First-principles data

CsRbTlInO4 in P2/m by r²SCAN (remark: without LO-TO splitting) → maximum zone-center phonon frequency (no LO-TO splitting) 471 1/cm